Simulation summary

ωB97M-V//ωB97X-D3(BJ) predicts that gaseous LaH(OiPr)2 (name: hydridodiisopropoxolanthanum) has a H 1s share of the orbital emptied by vertical ionization of 64 %, a La 5d share of the orbital emptied by vertical ionization of 12 %, a La 6s share of the orbital emptied by vertical ionization of 10 %, a O 2p share of the orbital emptied by vertical ionization of 7 % and a root-mean-square radius of the orbital emptied by vertical ionization of 1.6 Å.